{"compound": "Pr2Tb2ScSi4", "space_group": "P21/c", "method": "r²SCAN", "mean atomic volume [A^3/atom]": 23.8}
{"compound": "CrSi23O48", "space_group": "P1", "method": "r²SCAN", "heat of formation [eV per atom]": -2.94}
{"compound": "Fe3Ni12Ge", "space_group": "P4/mmm", "system": "(112) surface", "method": "r²SCAN", "workfunction [eV]": 4.53}
{"compound": "Pt13B2", "space_group": "P-1", "system": "(-112) surface", "method": "RPBE", "H adsorption energy (RPBE) [eV]": -0.95, "S adsorption energy (RPBE) [eV]": -0.997, "RPBE adsorption energy difference E_ads(H) − E_ads(S) [eV]": 0.04}
{"compound": "PdIn31Te16Se32", "space_group": "P1", "method": "r2SCAN+rVV10", "remark": "the magnetic order is undecided", "magnetization M [μB/atom]": 0.01}
{"compound": "Sc2Ni2Al", "space_group": "P4/mbm", "method": "r²SCAN", "bulk elastic modulus [GPa]": 112}
{"compound": "NaCuO", "space_group": "I4/mmm", "method": "r²SCAN", "calculated density [g cm⁻³]": 3.81, "signed distance to the hull of all other phases (positive above) [meV/atom]": -50, "cohesion energy [eV per atom]": 3.71}
{"compound": "YPd3Ga2", "space_group": "P63/mmc", "method": "r²SCAN", "mean atomic volume [A^3/atom]": 17.1}
{"compound": "Mg4Hg3Sn", "space_group": "P4/mmm", "system": "(111) face", "method": "r²SCAN", "workfunction [eV]": 4.02}
{"compound": "Gd3BiO3", "space_group": "C2/m", "system": "(20-1) face", "method": "r²SCAN", "γ_surf [J/m2]": 0.95}
{"compound": "BaIn2Te4", "space_group": "Cccm", "method": "HSE", "theoretical electronic band gap [eV]": 1.72}
{"compound": "Zn5SeS4", "space_group": "I-4m2", "system": "start: r²SCAN", "method": "GW (G0W0 from r2SCAN)", "theoretical electronic band gap [eV]": 3.36}
{"compound": "BaAg3Zn2", "space_group": "Cmcm", "system": "(100) face", "method": "r2SCAN+rVV10", "γ_surf [J/m2]": 0.90}
{"compound": "Rh2Zr4Te13", "space_group": "C2/m", "method": "r2SCAN+rVV10", "energy of exfoliation [meV Å⁻²]": 20.5, "non-dispersion part of the exfoliation energy [meV Å⁻²]": 4.89}
{"compound": "AlGeO3", "space_group": "P-31m", "system": "Mg replacing Al (MgAl)", "method": "the study of a defect in DD-RSH-CAM (with r2SCAN's lattice and size correction)", "donor level below the CBM (DD-RSH-CAM) [eV]": 6.41, "DD-RSH-CAM acceptor transition level of the defect relative to the valence band maximum [eV]": 1.26, "deepest defect level from the nearest band edge (DD-RSH-CAM) [eV]": 1.26}
{"compound": "LaPd2Ge2", "space_group": "I4/mmm", "system": "(001) face", "method": "r²SCAN", "γ_surf [J/m2]": 1.27}